Computed values

At the rev-vdW-DF2 level, the Ru(101̄1) slab with a single Zr-for-Ru substitution at 2.3 Å depth shows a height of Zr above the clean surface's top atoms of -2.21 Å, a displacement of Zr from the lattice site of 0.07 Å, a distance from Zr to the nearest Ru of 2.61 Å, a Bader charge of Zr of 1.44 e and a largest displacement of a host atom of 0.14 Å.